{"compound": "Au on W's site in free-standing monolayer 2H-WS2", "method": "rev-vdW-DF2", "preferred charge state when the Fermi level lies at the middle of the band gap [e]": 0.00}
{"compound": "conversion of adsorbed WO₂Cl₂ and adsorbed SiI₃ into adsorbed WO₂Cl and adsorbed SiClI₃ on Si-terminated tetragonal WSi₂(112)", "method": "r2SCAN+rVV10//rev-vdW-DF2", "remark": "this method puts whole depositions too far uphill; an adsorbate has partly split", "energy change of the surface reaction, each species adsorbed on its own [eV]": 0.48}
{"compound": "gas-phase reaction CHCCHCCHCHO → CHCCHCCH + HCO", "method": "a collision-limit estimate on r2SCAN-D4//PBE0-D3(BJ) with Lindemann falloff", "remark": "not checked against measurements", "log10 of the upper limit to the rate constant in s⁻¹ at 300 °C in 100 Pa of N₂": -6.3}
{"compound": "interface-adjacent O vacancy for o-Hf₀.₅Zr₀.₅O₂(100) on a-SiO₂", "system": "0.7 Å into the orthorhombic Hf0.5Zr0.5O2 from interface 1, total charge +1, reaction: H in the O vacancy → the vacancy + H on a nearby anion", "method": "HISS + transition-state theory with a kT/h prefactor", "remark": "one path at one site in one model; not checked against measurements", "log10 k_f (k_f in s⁻¹, ZPE-corrected) at 125 °C": -27.4, "log10 k_f (k_f in s⁻¹, ZPE-corrected) at 400 °C": -10.7, "log10 k_r (s⁻¹, ZPE-corrected, T = 125 °C)": 7.9, "log10 k_r (s⁻¹, ZPE-corrected, T = 400 °C)": 10.2}
{"compound": "a-InGaZnO₄ model prepared by cooling at 3 K/ps", "system": "O atom (bonded to 1 In, 1 Ga and 2 Zn; to 2 In and 1 Zn without the defect; 2.60 Å from the defect) at interstitial H (charge -1; as a hydroxyl; nearest metals Ga at 2.4 Å, Ga at 2.5 Å, Zn at 2.5 Å, Ga at 2.6 Å and In at 2.7 Å)", "method": "LAK on r2SCAN geometries", "remark": "such values missed their lab check; a learned potential made the glass; metals trap two of the electrons, and in HSE06 such forms are almost never as stable as charge +1; includes a lasting rearrangement of the glass; the sign means little, as η is near 1", "¹⁷O quadrupole coupling constant (C_Q) [MHz]": -2.79}
{"compound": "beta-Ga2O3", "space_group": "C2/m", "system": "N on O's site next to interstitial H, in its lowest form at each charge", "method": "DD-r2SCAN", "remark": "not checked against measurements", "relaxation volume in charge state 0 [Å3]": 3.0, "strain derivative of the formation energy in charge state 0 under tensile biaxial strain in the (001) plane [meV/%]": -32, "strain derivative of the defect formation energy under uniaxial tension along [100], charge state 0 [meV/%]": 6}
{"compound": "GaN(0001) surface precovered with 3/4 ML OH and 1/4 ML H₂O atop Ga, with 7.6 HCl per nm² then adsorbed", "system": "reaction HCl(g) → HCl(surface, split or whole), A = 1.05 nm² per surface cell", "method": "HSE06//r2SCAN+rVV10", "remark": "not checked against measurements; a rebuilt layer, which a real surface needn't reach; the polar slab has an unscreened field; the starting surface has a lower form", "average reaction energy from zero to this coverage [eV]": -0.88, "mean reaction energy between 5.7 nm⁻² and this coverage [eV]": 0.01}
{"compound": "MoO₂Cl₂* → MoOCl₂* + O* on Mo(110) already carrying 5.3 × 10¹⁴ Cl adatoms/cm²", "system": "lateral cell area: 1.12 nm²", "method": "rev-vdW-DF2", "remark": "this method missed its lab check on clean surfaces' barriers; the layer rearranges into a higher form than its reference, and a lower one may exist", "transition-state level on the energy profile, with the gas-phase reactant as zero [eV]": -3.40, "E_TS(covered) − E_TS(clean), both relative to the gas phase [eV]": 1.30}